## diamond (carbon), complex formed by substitutional nitrogen and substitutional germanium, charge 0, spin 1/2, about Cs symmetry, nucleus: C with 4 C at 1.53 to 1.54 Å, 3.72 Å from the atom with the most spin, mean of 2 alike
DFT-HSE06 results
isotropic ¹³C hyperfine coupling constant: 13.4 MHz
b(¹³C) (where A∥ = a + 2b): 1.23 MHz
N↑ − N↓ in the atom's Voronoi cell: 0.010 electrons
spin-up minus spin-down s occupation in the atom's PAW sphere: 0.002 electrons
PAW-sphere p spin population of the atom: 0.005 electrons